Computed values

1. amorphous phase of In-Ga-Zn-O with 1:1:2 cation stoichiometry, O atom (bonded to 1 In, 1 Ga and 2 Zn at 1.84 to 2.26 Å), defect-free, melt-quenched sample 8: LAK on r2SCAN geometries (remark: such values missed their lab check; a learned potential made the glass) ¹⁷O quadrupole coupling constant (C_Q) -1.52 MHz
2. amorphous Hf2Si2O5N2, reaction Si-O + HBr → Si-Br + H-O of one molecule with one Si-O bond, at one 1.6 Å bond picked for a low transition state and for a low product, with the attacked Si bonded to 3 O and 1 N, and the leaving O to 1 Si and 1 Hf at an angle of 137° to the bond, in the product: r2SCAN+rVV10 (remark: a learned potential made the glass; other bonds change too; the attacked bond doesn't fully break) net Bader charge of the silicon atom under attack 3.11 e, net atomic charge of the leaving O from Bader analysis -1.41 e, partial charge (Bader) on the molecule's Br -0.66 e, Bader charge on the transferred H atom 0.66 e
3. wurtzite ZnO doped with Na on 8.33% of cation sites and charge-compensated by vacancies on 4.17% of the O sites, unstressed, one Zn44Na4O46 SQS, uniform polarity inversion across the flat-layer hexagonal state: DFT-LDA (remark: the same calculation in r2SCAN+rVV10 missed its lab check; real films switch at far lower fields) intrinsic Ec from the steepest slope of the path (forward) 17.8 MV/cm, intrinsic coercive field from the maximum slope of the switching path, backward 18.1 MV/cm
4. Ge(001)-(2×1):H (H-capped apart from the reacting sites, first atom dimer-bonded to one Ga), reaction Cl* + H* → HCl(g) (recombinative desorption) at neighbouring atoms of two dimers in one row (Ge-Cl and Ge-H), no H on Ga, 2.56 nm² surface cell: rev-vdW-DF2//r2SCAN+rVV10 (remark: r2SCAN+rVV10 missed its lab check on barriers; no saddle was found) activation barrier 1.75 eV
5. (CH3)2NNH2(a) → N(CH3)2(a) + NH2(a) on Rh(111) precovered with 9.9 × 10¹⁴ CO/cm², slab cell with a surface area of 1.01 nm²: harmonic transition-state theory on RPBE//rev-vdW-DF2 (remark: the surface itself rearranges; the layer rearranges into a higher form than its reference, and a lower one may exist; any barrier to entering the layer is left out; the saddle is mainly another motion than the bond's breaking; may be too fast, as any rise to the separated fragments isn't counted) log10 of the unblocked reaction probability per gas-surface encounter at 300 °C (no blocking by the layer) -24.6
6. MgO [Fm-3m], Fe on Mg's site, charge +2, spin 2, about D4h symmetry, nucleus: Mg with 6 O at 2.05 to 2.16 Å, 3.01 Å from the atom with the most spin, mean of 8 alike: PBEsol on HSE06 geometries (remark: the isotropic part lacks core polarization) isotropic HFCC of magnesium-25 -0.24 MHz, ²⁵Mg axial hyperfine parameter b (A∥ = a + 2b) -0.18 MHz
7. IrO2 [P4_2/mnm, no. 136], Os diffusion via vacancies, substitutional on the Ir site, paired with V_Ir: RPBE on r2SCAN geometries (remark: the same calculation in r2SCAN missed its lab check) extrinsic diffusion activation energy (fixed vacancy concentration) 4.03 eV
8. MoF5 adsorbed on the Si-terminated Mo3Si(110) surface precovered with 17.7 Si atoms/nm², slab cell with a surface area of 1.35 nm²: optB88-vdW//rev-vdW-DF2 (remark: the same calculation in rev-vdW-DF2 missed its lab check on clean surfaces; the surface itself rearranges; the search may have missed a lower arrangement of the layer) adsorption energy, with more negative values meaning stronger binding -2.12 eV